Simulation summary

reaction PhEt* → cyclo[C(CHCH3)CHCHCHCHCH]* + H* on Mo(321), PhEt: ethylbenzene
functional: rev-vdW-DF2
dTS(C-H), breaking bond: 1.44 angstrom
imaginary frequency of the transition state (magnitude, rigid slab): 848 cm⁻¹
Bader charge on the adsorbate in the transition state (net): -1.09 e
zero-point vibrational energy correction to the forward reaction barrier: -0.11 eV

cyclo[C(CH2CH3)CH2CH2CH2CH2CH2]* + * → cyclo[C(CH2CH3)CH2CH2CH2CH2CH]* + H* over Ru(10-15)
functional: rev-vdW-DF2
dTS(C-H), breaking bond: 1.41 angstrom
imaginary frequency of the transition state (magnitude, rigid slab): 603 cm⁻¹
Bader charge on the adsorbate in the transition state (net): -0.13 e
zero-point vibrational energy correction to the forward reaction barrier: -0.08 eV

the reaction CCHCHCHCHC* → CCHCHCHCC* + H* on Ir(111) precovered with 5.8 O per nm², 1.03 nm² cell
functional: rev-vdW-DF2
remark: the barrier may be too high, as the path starts above the reactants' lowest state
dTS(C-H), breaking bond: 1.56 angstrom
imaginary frequency of the transition state (magnitude, rigid slab): 648 cm⁻¹
Bader charge on the adsorbate in the transition state (net): -0.44 e
zero-point vibrational energy correction to the forward reaction barrier: -0.16 eV

reaction Rh(acac)* → Rh(CH3C(O)CHC(CH2)O)* + H* on Rh(111), acac: acetylacetonate
functional: rev-vdW-DF2
dTS(C-H), breaking bond: 1.40 angstrom
imaginary frequency of the transition state (magnitude, rigid slab): 711 cm⁻¹
Bader charge on the adsorbate in the transition state (net): 0.00 e
zero-point vibrational energy correction to the forward reaction barrier: -0.15 eV

reaction Mo((CH3)3CN)* → Mo(CH3C(CH2)(CH3)N)* + H* on Si-terminated hexagonal MoSi2(10-11)
functional: rev-vdW-DF2
dTS(C-H), breaking bond: 1.40 angstrom
imaginary frequency of the transition state (magnitude, rigid slab): 1208 cm⁻¹
Bader charge on the adsorbate in the transition state (net): -1.23 e
zero-point vibrational energy correction to the forward reaction barrier: -0.15 eV

conversion of adsorbed CH3CH(CH)NCHCNC(CH2)CH2 and adsorbed oxygen into adsorbed CH3CH(C)NCHCNC(CH2)CH2 and adsorbed OH on Ni(111)
functional: rev-vdW-DF2
dTS(C-H), breaking bond: 1.46 angstrom
H–O distance in the transition state, forming bond: 1.32 angstrom
imaginary frequency of the transition state (magnitude, rigid slab): 1651 cm⁻¹
Bader charge on the adsorbate in the transition state (net): -1.86 e
zero-point vibrational energy correction to the forward reaction barrier: -0.14 eV